First-principles data

Q: What does DFT-r2SCAN give for Pr$_{3}$SrTe$_{4}$(310) surface (Pm-3m)?
A: The surface energy γ is 0.5 J m-2.

Task: estimate the GW (G0W0@r²SCAN) result for BeP$_{2}$Si (P-4m2).
Answer: calculated band gap E$_{g}$ 2.0 eV

Task: estimate the r²SCAN+rVV10 result for nitrogen(III) fluoride(100) surface (P2$_{1}$3).
Answer: surface energy γ 0.1 J m-2

Task: estimate the DFT-r2SCAN result for MnNi$_{3}$Sb$_{3}$Zr$_{2}$ (Imm2).
Answer: shear elastic modulus 66 GPa and Young's modulus E 167 GPa

Q: What does Boltzmann equation in PET-MAD, on a structure that the potential relaxed and DFT didn't give for S$_{3}$SbSc (Pnma) (temperature: 300)?
A: The directionally averaged lattice contribution to the thermal conductivity at 300 K (MLFF + BTE) is 3.48 W/mK, the largest eigenvalue of the κ$_{l}$ tensor at 300 K (MLIP + BTE) is 7.31 W/mK, the κ$_{L}$ along the lowest-κ direction at 300 K (MLIP, BTE) is 1.38 W/mK, the ratio of largest to smallest principal lattice thermal conductivity at 300 K from the phonon Boltzmann equation with a machine-learnt potential is 5.29, the directionally averaged lattice thermal conductivity κ$_{L}$ of the isotopically pure crystal at 300 K from the phonon BTE with an ML potential is 3.50 W/mK and the mean relative phonon linewidth at 300 K (BTE, machine-learning potential) is 1.64 %.

Task: estimate the r²SCAN+rVV10 result for CsKSb (Pnma).
Answer: shear elastic modulus 8 GPa and Young's modulus E 20 GPa

Task: estimate the strained cells' stresses (r²SCAN+rVV10) result for AsIrSb (P2$_{1}$/c) (temperature: 600, bands: hse06, carriers: holes, doping: 19).
Answer: longitudinal elastic modulus (AMSET input) 287 GPa

Q: What does r²SCAN+rVV10 give for Mg2Hf2Te4IBr3 (P-3m1)?
A: The total magnetic moment per atom is 0.0 μB per atom.

Q: What does perturbation theory (r²SCAN) give for Nb$_{2}$O$_{4}$Sr (Pbcm)?
A: The electronic dielectric constant supplied to AMSET is 7.9.

Task: estimate the a model fitted to full electron-phonon transport (PBEsol, on bands fitted to HSE06's) result for BaCu2Se2 (I4/mmm) (remark: not converged).
Answer: (S²σ)_max for electrons 6 μW/(cm K²)

Task: estimate the r²SCAN+rVV10 result for Cu$_{3}$Na$_{3}$S$_{2}$Se (Cmcm).
Answer: density ρ 4.11 g/cc, formation energy ΔE$_{cp}$ relative to the most competing phases 28 meV atom⁻¹ and cohesion energy 3.50 eV per atom

Task: estimate the DFT-r2SCAN result for cubic perovskite strontium ferrate(IV).
Answer: shear elastic modulus 105 GPa and Young's modulus E 257 GPa